{"compound": "heavily doped InP (F-43m) with 3.7% substitution of In by Ge ([Ge] = 7.3×10²⁰ cm⁻³)", "system": "neutral dopants in a periodic supercell, lattice constants fixed at the undoped r2SCAN+rVV10 values, without SOC", "method": "HSE06 on r²SCAN geometries", "remark": "not checked against measurements", "calculated undoped host band gap [eV]": 1.406}
{"compound": "heavily doped SiGe (F-43m) with 3.12% substitution of Ge by Ga ([Ga] = 7.3×10²⁰ cm⁻³)", "system": "neutral dopants arranged periodically in an ordered alloy, fixed undoped r2SCAN cell, without spin-orbit interaction", "method": "r2SCAN", "remark": "not checked against measurements", "calculated undoped host band gap [eV]": 0.774}
{"compound": "Al-doped 4H-SiC (P6₃mc, 1.56% of C sites substituted, 7.6×10²⁰ cm⁻³)", "system": "charge-neutral periodic doping, hexagonal site bonded to 4 silicon atoms, cell fixed to the undoped r2SCAN lattice, dopant site symmetry 3m, no spin-orbit interaction", "method": "HSE06 on r²SCAN geometries", "remark": "not checked against measurements", "calculated undoped host band gap [eV]": 3.136}
{"compound": "heavily sulfur-doped GaN (P63mc, 6.25% of the nitrogen replaced, 2.7×10²¹ dopant atoms/cm³)", "system": "periodically repeated neutral dopants, lattice constants fixed at the undoped r2SCAN values, no SOC", "method": "HSE06 on r²SCAN geometries", "remark": "not checked against measurements", "calculated undoped host band gap [eV]": 3.199}
{"compound": "heavily gallium-doped 3C-SiC (F-43m) with 1.56% silicon-site substitution (7.6×10²⁰ cm⁻³)", "system": "periodically repeated neutral dopants, lattice constants fixed at the undoped r2SCAN values, no SOC", "method": "HSE06 on r²SCAN geometries", "remark": "not checked against measurements", "calculated undoped host band gap [eV]": 2.223}
{"compound": "heavily doped SiGe (F-43m) with 1.56% substitution of Si by In ([In] = 3.7×10²⁰ cm⁻³)", "system": "neutral dopants arranged periodically in an ordered alloy, fixed undoped r2SCAN cell, without spin-orbit interaction", "method": "TASK on r²SCAN geometries", "remark": "not checked against measurements", "calculated undoped host band gap [eV]": 1.105}
{"compound": "InGaZnO4 (space group R3m) doped with 3.1×10²¹ cm⁻³ Sr on 25% of the Zn sites", "system": "crystal with separate Ga and Zn layers, neutral dopants in a periodic supercell, undoped r2SCAN lattice parameters, without SOC", "method": "r2SCAN", "remark": "not checked against measurements", "calculated undoped host band gap [eV]": 1.748, "calculated bandgap from the top of the filled bands to the bottom of the empty bands in the doped cell, on the sampled k-mesh [eV]": 2.138}
{"compound": "Ge-doped GaN (P63mc, 1.39% of Ga sites substituted, 6.1×10²⁰ cm⁻³)", "system": "periodically repeated neutral dopants, lattice constants fixed at the undoped r2SCAN values, no SOC", "method": "LAK on r²SCAN geometries", "remark": "not checked against measurements", "calculated undoped host band gap [eV]": 2.699}
{"compound": "Sn-doped 4H-SiC (P6₃mc, 0.781% of C sites substituted, 3.8×10²⁰ cm⁻³)", "system": "charge-neutral periodic doping, hexagonal site bonded to 4 silicon atoms, cell fixed to the undoped r2SCAN lattice, dopant site symmetry 3m, no spin-orbit interaction", "method": "r2SCAN", "remark": "not checked against measurements", "calculated undoped host band gap [eV]": 2.605}
{"compound": "heavily phosphorus-doped 3C-SiC (F-43m) with 0.926% silicon-site substitution (4.5×10²⁰ cm⁻³)", "system": "periodically repeated neutral dopants, lattice constants fixed at the undoped r2SCAN values, no SOC", "method": "r2SCAN", "remark": "not checked against measurements", "calculated undoped host band gap [eV]": 1.720}
{"compound": "arsenic-doped 2H-MoSe2 (P63/mmc) at a doping level of 5.0×10²⁰ atoms/cm³ (1.56% Se-site substitution)", "system": "periodically doped bulk layered solid, neutral dopants, cell held at the pristine r2SCAN+rVV10 size and shape, no spin-orbit interaction", "method": "LAK on r²SCAN+rVV10 geometries", "remark": "not checked against measurements", "calculated undoped host band gap [eV]": 1.063}
{"compound": "rhombohedral (R3m) InGaZnO4 in which 6.25% of the Ga is replaced by Ta ([Ta] = 7.7×10²⁰ cm⁻³)", "system": "crystal with separate Ga and Zn layers, neutral dopants in a periodic supercell, undoped r2SCAN lattice parameters, without SOC", "method": "TASK on r²SCAN geometries", "remark": "not checked against measurements", "calculated undoped host band gap [eV]": 2.672}